Q: What does r2SCAN+rVV10 give for the reaction O-H* + O-NbF4* → (O)2NbF3* + HF (later ligand exchange; following O-H* + NbF5 → O-NbF4* + HF; the grafted Nb is bonded to one O and one OH of the surface) on amorphous SiO2 with 4.1×10¹⁴ OH/cm² (cell cross-section 1.45 nm² parallel to the surface) (remark: one patch of a glass that a learned potential made; the saddle may be that of another motion)?
A: The q_B(reacting Nb, TS) is 3.03 e and the q_B(reacting F, TS) is -0.72 e.